First-principles data

Task: estimate the PBEsol+DMFT result for a 2D slab of trigonal FeNiTe [No. 164] (thickness of 2 layers).
Answer: largest lasting moment of a d shell in the paramagnet 2.374 μB and largest instantaneous moment of a d shell 2.641 μB

Q: What does r²SCAN+D4 give for the (110) surface of YbAu2 [I4/mmm] (7.8 Å film) (remark: doubtful)?
A: The density of states within about 0.2 eV of the Fermi level is 0.261 states/eV per atom.

Task: estimate the DFT (PBEsol) result for a tetragonal Sc4RhPd3(110) slab [No. 123] (9.1 Å thin film).
Answer: surface energy 1.38 J/m²

Q: What does r2SCAN meta-GGA give for a thin (010)-oriented layer of V3W3Cr2 (~8 Å thick ({110} of the parent tetragonal lattice), outermost V replaced by Nb)?
A: The density of states within about 0.2 eV of the Fermi level is 0.774 states/eV per atom.

Task: estimate the SevenNet-0 (machine-learned potential) result for rhombohedral PbSnO3 (lead metastannate) [No. 148].
Answer: formation energy -1.49 eV per atom

Task: estimate the optB88-vdW result for a neutral platinum monovacancy in hexagonal LaPtAs [No. 194] (24-atom supercell).
Answer: density of states within about 0.4 eV of the Fermi level 0.389 states/eV per atom

Q: What does r²SCAN+rVV10+SOC give for tetragonal Sc4IrPd3 [No. 123]?
A: The density of states within about 0.4 eV of the Fermi level is 0.587 states/eV per atom.

Task: estimate the HSE06 hybrid DFT result for a tetragonal SrFeB(100) slab [No. 129] (3.7 Å thin film).
Answer: density of states within about 0.2 eV of the Fermi level 0.398 states/eV per atom and spin polarisation near the Fermi level 39.09 %

Q: What does EV93 give for a thin (110)-oriented layer of Mn2Fe3Co2 (slab thickness of about 11 Å, indexed in the ordered cell, Co atoms nearest the surface replaced with Pt) (remark: doubtful)?
A: The work function is 4.22 eV.

Q: What does r²SCAN+rVV10 give for a chlorine dopant on an oxygen site in rhombohedral Y3ScO [No. 166] (1 in every 7 substituted)?
A: The density of states within about 0.4 eV of the Fermi level is 1.166 states/eV per atom.

Q: What does SevenNet-l3i5 (machine-learned potential) give for L10 CoNi?
A: The volume is 10.9 Å³ per atom.

Q: What does r2SCAN meta-GGA give for a neutral Th vacancy in ThS2 [Fm-3m] (48-atom cell)?
A: The mean outward shift of the defect site's first shell of neighbours is -0.001 Å and the largest shift of a host atom is 0.029 Å.

Task: estimate the HSE06 hybrid DFT result for orthorhombic In2AlP3 [No. 21].
Answer: theoretical widest gap near the Fermi level 2.178 eV and theoretical gap between filled and empty levels 2.178 eV

Task: estimate the BEEF-vdW result for a neutral cobalt monovacancy in tetragonal MgCoNi2C [No. 123] (30-atom supercell, referenced to the pure elements) (remark: doubtful: it includes the strain energy of another functional's geometry).
Answer: formation energy 0.75 eV

Q: What does r²SCAN+SOC give for a neutral carbon monovacancy (next to 5 Ta and 1 Ti) in tetragonal Ta3TiVC5 [No. 107] (50-atom supercell, referenced to the pure elements)?
A: The formation energy is 0.63 eV.

Q: What does SevenNet-0 (machine-learned potential) give for tetragonal Nb2MoGa2 [No. 127]?
A: The volume is 16.6 Å³ per atom.